Calculated properties

Formula & Symmetry & Case & Method & Remark & Result & lab value \\
\hline
MgHf & R-3m & - & PBEsol & - & density of states within about 0.2 eV of the Fermi level 0.614 states/eV per atom; mean Fermi velocity 3.935 10⁵ m/s & - \\
Co2Mn & P-3m1 & - & PW91 & - & volume 10.4 Å³ per atom & - \\
HfSnSi2O8 & I-4m2 & - & MACE-MPA-0 (machine-learned potential) & - & volume 11.0 Å³ per atom & - \\
HgCdSSe & P3m1 & +1.5% strain applied along the [11-20] axis & PBE & - & lattice constant a 4.305 Å; lattice constant c 7.033 Å; density 6.169 g/cm³; mean distance to the nearest neighbour 2.622 Å; shortest distance from Se to its first shell of neighbours 2.684 Å; longest distance from Se to its first shell of neighbours 2.704 Å & - \\
tetragonal rutile VO2 & - & +1% strain applied along the [100] axis & PBEsol & - & lattice constant c 2.801 Å; density 4.760 g/cm³; mean distance to the nearest neighbour 1.906 Å; shortest distance from V to its first shell of neighbours 1.906 Å; longest distance from V to its first shell of neighbours 1.922 Å; mean transverse strain -0.402 % & unstrained VO2 (C4 (rutile type), P42/mnm): density 4.65 g/cm³; unstrained VO2 (rutile type, P42/mnm): a = 4.55, c = 2.87 Å \\
Al2CuNi & P4/mmm & - & SevenNet-0 (machine-learned potential) & doubtful: it relaxed to a cell whose proportions differ from the given one's by over 8% & bulk modulus 151 GPa & - \\
Fe3O4 & Fd-3m & - & LDA & not the ground state & net moment 0.86 μB per atom & saturation moment per atom 0.586 μB (magnetite, 0 K) \\
Ni2MnMo & P4/mmm & - & SevenNet-0 (machine-learned potential) & not the ground state; doubtful: it relaxed to a cell whose proportions differ from the given one's by over 8% & bulk modulus 142 GPa & - \\
SiCO4 & P2 & +4.5% biaxial strain in the (001) plane, other dimensions held & SevenNet-0 (machine-learned potential) & without LO-TO splitting & top optical phonon 1187 cm⁻¹ & - \\
SnCoCu2S4 & Fmm2 & +3% strain applied along the [010] axis & LDA & - & net moment 0.00 μB per atom & - \\
Cd4TeO7 & F-43m & - & SevenNet-l3i5 (machine-learned potential) & - & shear modulus (Hill average) 15.12 GPa; Young's modulus (Hill average) 43.13 GPa; elastic constant C11 109.0 GPa; elastic constant C12 92.13 GPa; elastic constant C44 22.32 GPa & - \\
K3TaNb2O9 & Amm2 & - & MACE-MPA-0 (machine-learned potential) & - & energy of formation -2.67 eV per atom & - \\
PdBr2 & - & nanosheet, at the lattice parameters of NiBr2 & r2SCAN & - & work function 5.51 eV & - \\
Hg3PO4I & P213 & - & PBEsol & - & hole mass (harmonic mean over directions) 2.091 m_e & - \\
ZnNiZr2Ge2 & Immm & - & r2SCAN & - & computed band gap 0.00 eV & - \\
WZrSi2 & Pmmm & - & vdW-DF-cx & - & mean Fermi velocity 5.464 10⁵ m/s & - \\